At the r²SCAN level, SrCaAuSb [F-43m] shows an electron effective mass of 0.17 mₑ.

According to MACE-MPA-0 (machine-learned potential), LaScNi2 [Amm2, No. 38] has a polycrystalline shear modulus in the Voigt-Reuss-Hill approximation of 20.31 GPa, a Hill-averaged Young's modulus of 55.40 GPa, a Poisson's ratio (Voigt–Reuss–Hill average) of 0.364, a longitudinal sound velocity v_l (polycrystalline) of 3.876 km/s, a polycrystalline transverse sound velocity of 1.792 km/s and an elastic-constant Debye temperature T_D of 222.2 K.

According to r²SCAN, B20-type MnGe (under 5 GPa pressure) has a unit-cell edge length a of 4.717 angstrom, a density of 8.075 g/cm³, an average distance from each atom to its closest neighbor of 2.410 angstrom, a minimum distance from Ge to its nearest neighbors of 2.410 angstrom, a longest Ge–X distance (X = first-shell neighbor) of 2.920 angstrom and a volume strain ε_V of -5.123 %. In experiments on MnGe (B20 (FeSi type), P213) at ambient pressure, a = 4.795 Å (X-ray powder diffraction).

According to HSE06, Y2Au2Ga [Cmmm] has a mean atomic volume of 22.3 Å3/atom.

According to PBEsol+DMFT, Mn3N [P6_322, No. 182] (remark: not the ground state) has a largest lasting magnetic moment of any d shell in the paramagnetic regime of 3.117 μB and a highest instantaneous on-site magnetic moment of the d electrons of 3.407 μB.

At the r2SCAN+D3(BJ)-ATM level, Ba3Lu2O7 [I4/mmm, No. 139] ((110) in-plane biaxial strain of +1%) shows a mean atomic volume of 16.8 Å3/atom.

At the r2SCAN+rVV10 level, CdClI [P3m1, No. 156] shows a wavenumber of the lowest-lying optical phonon at the Brillouin zone centre (negative if imaginary) of 81.00 1/cm.

At the PBEsol level, CaLuGaSi [Amm2, No. 38] (remark: without LO-TO splitting) shows a top zone-centre optical mode of 294 1/cm.

According to AM05, YV2Sn2 [I4/mmm, No. 139] has a density of electronic states g(E) within roughly 0.2 eV on either side of the Fermi level of 0.516 states/eV per atom.

At the PBEsol level, LiBeP [P-6m2, No. 187] shows a computed VBM–CBM gap of 0.00 eV.

At the PBEsol level, LaNaOTe [P4/nmm, No. 129] (in the LaNaOSe lattice) shows a static k value of 13.3.

According to vdW-DF2, HfCu3S4 [P-43m, No. 215] (in the HfAg3S4 lattice) (remark: without LO-TO splitting) has a top zone-centre optical mode of 359 1/cm.